First-principles data

Calculations on Lu2YScO6 (R32) (at 4.5 GPa) with WC yield a calculated band gap of 2.9 eV.